Computed values

We ran DFT-PBEsol on YSc4 in I4/mmm and found that its B_0 is 51 GPa. When Zr4TaN4 in I4/m is calculated with DFT-PBEsol, the B_0 is 247 GPa. We ran r2SCAN+D3(BJ) on Al2PbBr6 in R3 and found that its B_0 is 10 GPa. When Fe5Pd in P2/m is calculated with EAM (force field), the B_0 is 176 GPa. When MgYLuNi9 in R3m is calculated with DFT (r2SCAN), the B_0 is 152 GPa. When NiCu2Sn4 in R-3m is calculated with PET-OMat-S (machine-learned potential), the B_0 is 79 GPa. When LaNi2In in P6_3/mmc is calculated with PET-OMat-S (machine-learned potential), the B_0 is 69 GPa. When RbMnVBr6 in P312 is calculated with PET-OMat-S (machine-learned potential), the B_0 is 14 GPa. We ran DFT-PBEsol on Y4ScAu5 in P4/mmm and found that its B_0 is 99 GPa. We ran DFT-PBEsol on MgLaCu2Ga2 in P-3m1 and found that its B_0 is 84 GPa. When Fe13Ga3 in Amm2 is calculated with PET-OMat-S (machine-learned potential), the B_0 is 125 GPa. We ran MACE-MPA-0 (machine-learned potential) on TaNbRu3Co3 in P-4m2 and found that its B_0 is 254 GPa.